Computed values

monoclinic SnGeSiN<sub>4</sub> in Cm, #8, -0.5% isotropic strain within the (001) plane by DFT-PBEsol -> volume per atom 10.4 Å³ per atom
tetragonal NaNbO<sub>2</sub>S in P4/mmm, #123, pressurized to 5 GPa by SCAN (remark: doubtful) -> orientationally averaged effective hole mass (harmonic average) 0.467 m0
SnSi5 in Imm2, at 0.5 GPa by MACE-MPA-0 (machine-learned potential) -> volume per atom 22.6 Å³ per atom
CuAlTe2, sheet, +1.5% uniaxial strain in its plane, at right angles to a shortest lattice vector by HSEsol -> calculated lowest direct band-gap energy E<sub>dir</sub> 1.844 eV
orthorhombic Zn<sub>3</sub>Se<sub>2</sub>Te in Imm2, #44 by SevenNet-l3i5 (machine-learned potential) -> modulus of rigidity (Hill average) 19.68 GPa, E<sub>VRH</sub> 52.49 GPa, Poisson's ratio (Voigt–Reuss–Hill average) 0.333, polycrystalline longitudinal sound velocity 3.880 km s⁻¹, v<sub>t</sub> (polycrystal) 1.941 km s⁻¹, Debye temperature (elastic) 220.2 K
tetragonal ZrTa<sub>2</sub> in I4/mmm, #139 by DFT-PBE -> volume per atom 19.8 Å³ per atom
tetragonal NiP<sub>2</sub>F<sub>12</sub> in I-42d, #122 by PBE+U -> unit-cell edge length a 7.156 Å, unit cell dimension c 15.13 Å
HfSn<sub>2</sub>S<sub>5</sub>Se, two-dimensional structure, -1.5% equibiaxial in-plane strain by optB88-vdW (remark: doubtful) -> electron affinity (EA) 5.94 eV
SiO2 in P6222, -4.5% uniaxial strain along [1-100] by PET-OMAD-S (machine-learned potential) -> energy relative to the unstrained structure 9.892 meV per atom, uniaxial stress (tension positive) -4.881 GPa
rock-salt TiN in Fm-3m by RPBE -> ΔE<sub>f</sub> -1.76 eV atom⁻¹ [experiment: formation enthalpy = -336.6 kJ/mol (NaCl type)]
monoclinic B<sub>2</sub>Nb<sub>2</sub>SO<sub>7</sub> in Cm, #8 by GW (G0W0 from PBE) -> calculated lowest direct band-gap energy E<sub>dir</sub> 2.289 eV
RuCoAgAl in F-43m, on the lattice of RuRhAgAl by DFT-PBEsol -> magnetization M 0.48 μ_B/atom
Mo2S3Se, sheet by SCAN (remark: doubtful) -> valence band maximum below the vacuum level 5.77 eV
orthorhombic AgCuO in Cmme, #67 by DFT-PBEsol (remark: doubtful) -> cell length b 7.557 Å, unit cell dimension c 3.920 Å
PtPd2NiSi4 in Pm by PET-OMat-S (machine-learned potential) (remark: without LO-TO splitting) -> highest Γ-point phonon frequency 405 cm-1
monoclinic ordered Al<sub>2</sub>S<sub>1.5</sub>Se<sub>1.5</sub> in P2/m, #10, uniaxial [100] strain of +1.5% by PBE+D3(BJ) -> longest Se–X distance (X = first-shell neighbor) 2.730 Å, ⟨ε<sub>⊥</sub>⟩ -0.334 %
rhombohedral YAlO<sub>3</sub> in R3, #146 by DFT-PBE -> ΔE<sub>f</sub> -3.17 eV atom⁻¹ [experiment: YAlO3 (perovskite, Pnma): formation enthalpy = -1813.4 kJ/mol (298 K)]
trigonal BeZnSeTe in P3m1, #156, +1.5% isotropic strain within the (0001) plane by PBE0@PBE -> calculated lowest direct band-gap energy E<sub>dir</sub> 2.685 eV
TaWS2Se2 in P3m1 by rev-vdW-DF2 (remark: doubtful: it includes the strain energy of another functional's geometry) -> ΔE<sub>f</sub> -0.87 eV atom⁻¹
rutile ZnF2 in P42/mnm, +3% uniaxial strain along [001], other dimensions held by DFT-PBE -> mean nearest-neighbour distance 2.066 Å, minimum first-shell coordination distance d<sub>min</sub> of F 2.066 Å, longest F–X distance (X = first-shell neighbor) 2.105 Å
trigonal Hf<sub>2</sub>Ta in P-3m1, #164 by DFT-PBE -> volume per atom 21.1 Å³ per atom
rhombohedral ordered Cd<sub>0.2</sub>Zn<sub>0.8</sub>O in R3m, #160 by DFT-PBEsol -> volume per atom 12.6 Å³ per atom
trigonal Nb2WCN2 in P3m1, no. 156, +0.8% uniaxial strain along [0001] by SevenNet-0 (machine-learned potential) -> energy relative to the unstrained structure 0.991 meV per atom, uniaxial stress (tension positive) 3.583 GPa
LiNiO2 in C2/m, at 10 GPa by DFT-PBEsol -> mean density of states in a window of roughly ±0.2 eV centred on E<sub>F</sub> 0.604 states/eV per atom, mean carrier speed at the Fermi energy 1.672 10⁵ m/s, spin polarisation of the electronic states near the Fermi level 99.91 %, maximum atom-resolved spin moment 0.730 μB